Relaxed structures from a DFT study of interstitial Pt at the 30° Shockley partial in Si (Fd-3m)

They can include metastable forms and reference structures, such as a clean host or a free molecule. Learned potentials proposed many of the starting structures, and made any amorphous part.

The defect in the dipole's cell (PtSi576), relaxed in r2SCAN:
577
Lattice="20.5541 -18.8822 0.9265 19.5229 18.8822 -0.7957 0 0 15.3992" pbc="T T T"
Si 11.995 9.031 -0.313
Si 27.568 9.824 -0.266
Si 25.382 6.674 -0.178
Si 25.363 9.022 -0.184
Si 14.236 9.808 -0.195
Si 14.267 12.174 -0.168
Si 16.55 3.531 -0.085
Si 23.225 3.53 -0.076
Si 16.501 5.887 -0.149
Si 23.173 5.883 -0.126
Si 18.726 6.667 -0.122
Si 18.709 9.023 -0.134
Si 20.932 9.807 -0.132
Si 20.942 12.163 -0.1
Si 16.508 12.953 -0.106
Si 23.161 12.951 -0.129
Si 23.197 15.307 -0.062
Si 21.018 2.74 -0.049
Si 16.57 15.312 -0.026
Si 18.81 16.107 -0.009
Si 12.378 -0.411 0.14
Si 18.911 -0.399 0.08
Si 14.55 0.389 0.067
Si 21.115 0.386 0.059
Si 25.769 -2.75 0.249
Si 12.422 -2.778 0.266
Si 28.085 -6.639 0.397
Si 10.289 -6.035 0.435
Si 10.284 -3.727 0.437
Si 30.325 -5.813 0.494
Si 8.049 -6.726 0.556
Si 30.49 -3.446 0.677
Si 5.88 -2.772 0.673
Si 32.72 -2.737 0.939
Si 5.953 -0.39 0.851
Si 3.789 0.412 0.943
Si 39.552 -0.406 1.071
Si 37.36 0.397 1.125
Si 4.065 2.766 1.164
Si 6.333 3.533 1.244
Si 32.833 -0.381 1.308
Si 6.378 5.898 1.319
Si 33.117 3.604 1.436
Si 33.133 5.944 1.479
Si 8.627 6.654 1.517
Si 30.91 2.861 1.647
Si 28.702 6.711 1.602
Si 28.689 9.051 1.628
Si 10.879 9.851 1.582
Si 9.185 -0.624 1.717
Si 10.949 2.695 1.68
Si 13.137 5.88 1.682
Si 26.506 5.891 1.729
Si 15.36 9.028 1.743
Si 24.254 9.802 1.75
Si 24.352 2.741 1.845
Si 13.173 3.517 1.762
Si 26.553 3.534 1.767
Si 19.843 5.88 1.811
Si 15.368 6.667 1.761
Si 22.059 6.664 1.799
Si 22.039 9.017 1.789
Si 17.592 9.809 1.788
Si 17.612 12.168 1.821
Si 24.255 12.15 1.777
Si 19.841 12.954 1.835
Si 24.468 0.387 1.938
Si 17.679 2.743 1.862
Si 19.896 3.526 1.865
Si 19.894 15.311 1.91
Si 22.118 16.109 1.887
Si 15.594 -0.401 2.04
Si 22.265 -0.403 1.977
Si 11.245 0.369 2.036
Si 17.799 0.39 2.002
Si 17.963 -16.116 2.097
Si 20.189 -15.319 2.08
Si 20.176 -3.537 2.11
Si 15.723 -2.755 2.127
Si 22.393 -2.756 2.113
Si 28.815 -0.389 2.053
Si 20.24 -12.962 2.151
Si 15.821 -12.159 2.205
Si 22.47 -12.178 2.168
Si 15.821 -9.81 2.229
Si 22.487 -9.819 2.196
Si 18.037 -9.027 2.192
Si 24.719 -9.04 2.243
Si 18.014 -6.675 2.179
Si 24.709 -6.679 2.22
Si 13.569 -5.907 2.242
Si 20.231 -5.892 2.168
Si 13.525 -3.553 2.192
Si 26.923 -3.532 2.224
Si 11.387 -9.067 2.347
Si 26.941 -5.891 2.304
Si 9.17 -2.883 2.328
Si 30.895 0.606 2.287
Si 29.204 -9.843 2.401
Si 11.375 -6.728 2.371
Si 29.153 -2.735 2.445
Si 31.454 -6.644 2.464
Si 6.943 -5.955 2.499
Si 6.962 -3.617 2.547
Si 33.716 -5.916 2.682
Si 7.257 0.367 2.699
Si 33.835 -3.56 2.819
Si 36.072 -2.775 2.861
Si 2.719 -0.404 2.861
Si 0.529 0.4 2.915
Si 36.301 -0.415 3.053
Si 34.137 0.391 3.144
Si 7.478 2.708 3.151
Si 34.205 2.769 3.314
Si 32.028 6.716 3.423
Si 9.748 3.435 3.536
Si 29.795 3.712 3.536
Si 9.753 5.828 3.477
Si 29.788 6.022 3.539
Si 11.995 9.032 3.536
Si 11.989 6.65 3.579
Si 27.582 9.811 3.58
Si 14.316 2.735 3.727
Si 27.648 2.783 3.709
Si 16.495 5.883 3.702
Si 23.182 5.882 3.719
Si 18.72 6.665 3.727
Si 25.393 6.673 3.663
Si 18.708 9.022 3.714
Si 25.369 9.024 3.661
Si 14.237 9.805 3.661
Si 20.931 9.808 3.717
Si 14.263 12.171 3.693
Si 20.948 12.165 3.747
Si 23.169 12.955 3.717
Si 21.026 2.741 3.797
Si 16.542 3.525 3.766
Si 23.235 3.528 3.768
Si 16.505 12.95 3.753
Si 23.219 15.312 3.783
Si 18.951 -0.397 3.918
Si 25.506 -0.405 3.916
Si 14.435 0.385 3.947
Si 21.154 0.388 3.897
Si 27.665 0.423 3.898
Si 16.586 15.308 3.853
Si 18.815 16.106 3.86
Si 21.276 -16.114 3.998
Si 16.888 -15.312 4.048
Si 23.519 -15.32 4.023
Si 19.053 -2.751 4.023
Si 12.223 -0.429 4.046
Si 16.919 -12.956 4.112
Si 23.576 -12.961 4.096
Si 19.138 -12.171 4.085
Si 19.146 -9.815 4.114
Si 21.369 -9.033 4.117
Si 21.35 -6.677 4.102
Si 16.901 -5.893 4.104
Si 23.575 -5.898 4.129
Si 16.846 -3.54 4.05
Si 23.523 -3.542 4.061
Si 12.412 -2.775 4.121
Si 25.746 -2.752 4.1
Si 25.819 -12.186 4.161
Si 12.508 -9.835 4.243
Si 25.845 -9.819 4.183
Si 14.713 -9.03 4.164
Si 14.691 -6.681 4.155
Si 28.086 -9.039 4.301
Si 28.098 -6.66 4.255
Si 10.244 -5.915 4.292
Si 10.224 -3.554 4.3
Si 8.046 -6.725 4.405
Si 30.342 -5.853 4.37
Si 30.375 -3.473 4.384
Si 5.921 -2.79 4.515
Si 6.133 -0.428 4.638
Si 32.658 -2.74 4.7
Si 3.926 0.393 4.747
Si 30.945 0.609 4.745
Si 33 -0.404 5.039
Si 39.503 -0.407 4.964
Si 37.313 0.399 5.031
Si 4.084 2.757 5.004
Si 6.347 3.52 5.078
Si 6.386 5.888 5.16
Si 33.136 3.615 5.257
Si 33.14 5.952 5.324
Si 30.934 2.868 5.371
Si 8.632 6.645 5.364
Si 10.88 9.832 5.439
Si 10.921 2.681 5.545
Si 13.128 5.866 5.534
Si 28.694 6.727 5.498
Si 28.687 9.062 5.501
Si 13.158 3.499 5.615
Si 26.535 3.556 5.633
Si 26.496 5.908 5.59
Si 15.363 6.656 5.613
Si 22.06 6.665 5.642
Si 15.361 9.018 5.594
Si 22.038 9.017 5.636
Si 17.594 9.801 5.639
Si 24.251 9.803 5.594
Si 24.25 12.15 5.629
Si 28.995 -0.359 5.713
Si 17.681 2.745 5.706
Si 24.34 2.748 5.705
Si 19.896 3.529 5.709
Si 19.844 5.883 5.656
Si 17.618 12.16 5.67
Si 19.847 12.95 5.683
Si 22.135 16.108 5.733
Si 15.626 -0.401 5.844
Si 17.821 0.393 5.821
Si 24.432 0.393 5.835
Si 19.913 15.307 5.761
Si 20.187 -15.317 5.938
Si 22.237 -0.402 5.855
Si 17.96 -16.114 5.959
Si 20.237 -12.959 6.004
Si 22.467 -12.172 6.021
Si 22.488 -9.813 6.047
Si 18.038 -9.025 6.043
Si 18.012 -6.673 6.032
Si 20.229 -5.891 6.02
Si 13.529 -3.556 6.038
Si 20.17 -3.537 5.961
Si 15.724 -2.755 5.965
Si 22.386 -2.754 5.965
Si 11.088 0.349 5.987
Si 15.827 -12.154 6.05
Si 15.823 -9.806 6.079
Si 24.721 -9.033 6.095
Si 24.715 -6.669 6.069
Si 13.574 -5.908 6.084
Si 26.951 -5.879 6.147
Si 26.92 -3.512 6.063
Si 11.388 -9.067 6.172
Si 11.378 -6.731 6.171
Si 29.157 -2.69 6.181
Si 29.204 -9.855 6.253
Si 31.454 -6.671 6.332
Si 9.145 -2.873 6.306
Si 6.938 -5.958 6.354
Si 6.945 -3.621 6.426
Si 33.699 -5.904 6.535
Si 33.748 -3.536 6.64
Si 36.01 -2.768 6.698
Si 2.784 -0.404 6.661
Si 0.592 0.4 6.728
Si 7.091 0.394 6.653
Si 36.169 -0.402 6.94
Si 9.141 -0.621 6.962
Si 33.965 0.42 7.045
Si 7.448 2.724 7.022
Si 34.164 2.784 7.167
Si 9.746 5.828 7.332
Si 32.03 6.72 7.27
Si 9.732 3.441 7.393
Si 29.845 3.562 7.365
Si 29.827 5.919 7.378
Si 11.987 6.641 7.431
Si 12 9.016 7.385
Si 27.567 9.829 7.431
Si 27.656 2.776 7.547
Si 25.373 6.69 7.511
Si 25.358 9.034 7.509
Si 14.237 9.805 7.506
Si 14.265 12.173 7.532
Si 27.844 0.428 7.636
Si 14.33 2.736 7.574
Si 21.011 2.744 7.647
Si 16.55 3.53 7.615
Si 23.218 3.535 7.619
Si 16.501 5.886 7.552
Si 23.169 5.887 7.57
Si 18.726 6.666 7.578
Si 18.71 9.022 7.567
Si 20.933 9.805 7.568
Si 20.944 12.162 7.601
Si 23.163 12.949 7.571
Si 16.507 12.95 7.594
Si 23.202 15.305 7.642
Si 25.631 -0.392 7.728
Si 16.568 15.309 7.678
Si 18.81 16.106 7.695
Si 21.293 -16.114 7.843
Si 12.378 -0.41 7.839
Si 18.903 -0.398 7.777
Si 14.549 0.389 7.766
Si 21.104 0.39 7.754
Si 16.865 -15.316 7.902
Si 23.532 -15.323 7.864
Si 23.582 -12.963 7.94
Si 19.132 -12.173 7.937
Si 21.352 -6.675 7.95
Si 16.83 -3.538 7.899
Si 23.525 -3.534 7.907
Si 19.033 -2.751 7.868
Si 25.752 -2.743 7.944
Si 16.91 -12.959 7.963
Si 25.824 -12.193 8.006
Si 19.145 -9.816 7.964
Si 25.846 -9.824 8.03
Si 14.707 -9.032 8.014
Si 21.369 -9.032 7.968
Si 14.68 -6.683 8.007
Si 16.89 -5.892 7.955
Si 23.579 -5.892 7.977
Si 12.422 -2.778 7.965
Si 12.493 -9.817 8.093
Si 28.085 -9.042 8.148
Si 28.09 -6.661 8.102
Si 10.289 -6.034 8.134
Si 10.285 -3.726 8.136
Si 30.326 -5.838 8.21
Si 30.33 -3.444 8.159
Si 8.049 -6.723 8.254
Si 5.884 -2.773 8.375
Si 32.604 -2.72 8.555
Si 5.954 -0.392 8.552
Si 3.79 0.41 8.646
Si 39.558 -0.408 8.773
Si 37.369 0.396 8.827
Si 4.065 2.764 8.865
Si 6.333 3.53 8.944
Si 32.836 -0.376 8.975
Si 6.377 5.894 9.019
Si 33.119 3.612 9.13
Si 33.135 5.95 9.177
Si 8.626 6.646 9.218
Si 30.904 2.894 9.327
Si 28.698 6.726 9.302
Si 28.688 9.062 9.328
Si 10.881 9.828 9.278
Si 9.186 -0.624 9.418
Si 10.95 2.694 9.381
Si 13.138 5.877 9.384
Si 26.494 5.926 9.42
Si 15.361 9.028 9.444
Si 24.34 2.753 9.541
Si 13.174 3.514 9.463
Si 26.526 3.584 9.454
Si 19.843 5.881 9.512
Si 15.369 6.666 9.462
Si 22.059 6.665 9.5
Si 22.039 9.017 9.49
Si 17.593 9.808 9.489
Si 24.254 9.802 9.451
Si 24.256 12.15 9.478
Si 17.612 12.167 9.521
Si 19.841 12.953 9.535
Si 28.829 -0.366 9.64
Si 24.459 0.397 9.626
Si 17.678 2.743 9.562
Si 19.895 3.527 9.566
Si 19.894 15.31 9.611
Si 22.118 16.108 9.589
Si 15.593 -0.4 9.741
Si 22.256 -0.396 9.666
Si 11.246 0.368 9.737
Si 17.797 0.391 9.702
Si 17.967 -16.116 9.798
Si 20.192 -15.319 9.781
Si 20.155 -3.537 9.799
Si 15.723 -2.753 9.826
Si 22.362 -2.75 9.793
Si 20.24 -12.962 9.851
Si 15.823 -12.156 9.904
Si 22.469 -12.179 9.867
Si 15.821 -9.808 9.928
Si 22.485 -9.819 9.895
Si 18.036 -9.026 9.891
Si 24.718 -9.04 9.942
Si 18.011 -6.674 9.877
Si 24.705 -6.678 9.918
Si 13.57 -5.904 9.942
Si 20.227 -5.891 9.865
Si 13.526 -3.551 9.892
Si 26.896 -3.526 9.908
Si 30.9 0.633 9.904
Si 11.388 -9.062 10.047
Si 26.937 -5.89 9.996
Si 9.173 -2.884 10.029
Si 29.125 -2.706 9.998
Si 29.202 -9.855 10.101
Si 11.376 -6.725 10.07
Si 31.458 -6.677 10.159
Si 6.945 -5.956 10.201
Si 6.966 -3.618 10.249
Si 33.703 -5.909 10.373
Si 7.258 0.366 10.4
Si 33.745 -3.544 10.468
Si 36.016 -2.776 10.533
Si 2.719 -0.406 10.564
Si 0.528 0.399 10.618
Si 36.293 -0.42 10.743
Si 34.128 0.377 10.834
Si 7.478 2.707 10.852
Si 34.198 2.76 11.007
Si 32.029 6.72 11.121
Si 9.748 3.434 11.237
Si 29.79 3.726 11.225
Si 9.754 5.826 11.178
Si 29.788 6.032 11.235
Si 11.995 9.03 11.237
Si 11.989 6.649 11.281
Si 27.583 9.811 11.284
Si 14.317 2.735 11.429
Si 27.625 2.835 11.372
Si 16.495 5.883 11.403
Si 23.182 5.884 11.421
Si 18.721 6.665 11.429
Si 25.392 6.678 11.369
Si 18.709 9.022 11.415
Si 25.368 9.027 11.365
Si 14.234 9.813 11.357
Si 20.932 9.807 11.418
Si 14.258 12.182 11.385
Si 20.949 12.165 11.448
Si 16.5 12.954 11.449
Si 23.17 12.953 11.419
Si 27.63 0.494 11.47
Si 21.025 2.743 11.499
Si 16.543 3.525 11.467
Si 23.233 3.531 11.472
Si 16.554 15.313 11.532
Si 23.22 15.31 11.484
Si 18.793 16.107 11.548
Si 18.951 -0.396 11.617
Si 25.496 -0.392 11.598
Si 14.437 0.386 11.649
Si 21.154 0.39 11.595
Si 21.276 -16.116 11.699
Si 16.882 -15.317 11.745
Si 23.518 -15.322 11.723
Si 23.471 -3.544 11.734
Si 19.053 -2.75 11.725
Si 12.225 -0.428 11.747
Si 16.916 -12.96 11.81
Si 23.575 -12.963 11.796
Si 19.135 -12.174 11.785
Si 19.142 -9.818 11.813
Si 21.365 -9.037 11.816
Si 21.342 -6.68 11.799
Si 16.902 -5.891 11.804
Si 23.564 -5.9 11.823
Si 16.846 -3.539 11.751
Si 12.415 -2.774 11.823
Si 25.672 -2.748 11.753
Si 25.817 -12.189 11.86
Si 12.509 -9.832 11.943
Si 25.841 -9.822 11.881
Si 14.714 -9.027 11.863
Si 14.692 -6.679 11.855
Si 28.09 -6.667 11.944
Si 30.376 -3.498 11.935
Si 28.083 -9.044 11.997
Si 10.246 -5.914 11.993
Si 30.338 -5.871 12.043
Si 10.226 -3.554 12.001
Si 8.047 -6.725 12.108
Si 5.922 -2.791 12.216
Si 6.133 -0.429 12.338
Si 30.953 0.623 12.328
Si 32.629 -2.737 12.395
Si 3.926 0.393 12.448
Si 32.977 -0.407 12.727
Si 39.492 -0.407 12.663
Si 37.297 0.394 12.729
Si 4.084 2.757 12.704
Si 6.347 3.522 12.778
Si 33.133 3.613 12.949
Si 6.386 5.89 12.86
Si 30.935 2.857 13.047
Si 33.14 5.95 13.022
Si 8.632 6.649 13.064
Si 10.877 9.844 13.135
Si 28.971 -0.302 13.201
Si 10.922 2.681 13.246
Si 13.127 5.87 13.236
Si 28.699 6.72 13.203
Si 28.689 9.057 13.204
Si 13.158 3.502 13.317
Si 26.542 3.552 13.334
Si 26.499 5.903 13.294
Si 15.362 6.66 13.311
Si 22.062 6.664 13.346
Si 15.358 9.023 13.291
Si 22.039 9.016 13.338
Si 17.592 9.804 13.337
Si 24.253 9.799 13.3
Si 24.251 12.147 13.332
Si 17.684 2.744 13.408
Si 24.344 2.748 13.406
Si 19.899 3.527 13.413
Si 19.845 5.881 13.358
Si 17.615 12.164 13.367
Si 19.845 12.952 13.381
Si 22.127 16.109 13.428
Si 28.919 -2.632 13.461
Si 15.63 -0.401 13.546
Si 17.825 0.392 13.523
Si 24.434 0.394 13.531
Si 19.901 15.31 13.451
Si 20.18 -15.321 13.637
Si 22.24 -0.402 13.552
Si 17.951 -16.119 13.657
Si 20.232 -12.964 13.704
Si 15.826 -12.155 13.749
Si 22.462 -12.178 13.72
Si 22.48 -9.821 13.746
Si 18.038 -9.026 13.743
Si 18.012 -6.673 13.732
Si 20.229 -5.891 13.72
Si 13.533 -3.556 13.741
Si 20.172 -3.537 13.664
Si 26.79 -3.547 13.693
Si 15.729 -2.755 13.669
Si 22.387 -2.754 13.668
Si 11.088 0.349 13.687
Si 15.823 -9.806 13.779
Si 24.712 -9.043 13.793
Si 24.698 -6.685 13.765
Si 13.576 -5.909 13.785
Si 26.927 -5.899 13.833
Si 11.389 -9.068 13.873
Si 11.379 -6.731 13.872
Si 29.203 -9.849 13.951
Si 31.453 -6.655 14.019
Si 9.145 -2.873 14.006
Si 6.938 -5.959 14.055
Si 6.945 -3.621 14.127
Si 33.699 -5.9 14.233
Si 33.74 -3.534 14.341
Si 36.001 -2.767 14.392
Si 2.78 -0.404 14.359
Si 0.587 0.399 14.426
Si 7.092 0.396 14.352
Si 36.145 -0.401 14.641
Si 9.141 -0.62 14.662
Si 33.931 0.415 14.749
Si 7.449 2.726 14.722
Si 34.152 2.778 14.865
Si 9.746 5.833 15.032
Si 32.031 6.714 14.97
Si 9.732 3.444 15.093
Si 29.869 3.532 15.064
Si 29.835 5.897 15.08
Si 11.985 6.651 15.131
Si 27.684 2.754 15.238
Pt 29.526 -1.4 15.311
Si 27.817 0.409 15.337
Si 14.331 2.736 15.274
Si 25.62 -0.403 15.432
Si 21.29 -16.114 15.541
Si 16.857 -15.321 15.6
Si 23.531 -15.321 15.563
Si 23.583 -12.962 15.639
Si 19.129 -12.176 15.637
Si 16.838 -3.539 15.603
Si 23.538 -3.536 15.612
Si 19.045 -2.752 15.577
Si 16.906 -12.962 15.663
Si 25.826 -12.188 15.705
Si 19.144 -9.818 15.664
Si 25.848 -9.818 15.728
Si 14.707 -9.034 15.714
Si 21.368 -9.034 15.668
Si 14.681 -6.684 15.708
Si 21.353 -6.676 15.651
Si 16.892 -5.892 15.656
Si 23.58 -5.895 15.678
Si 12.494 -9.821 15.793
Si 28.088 -9.026 15.845
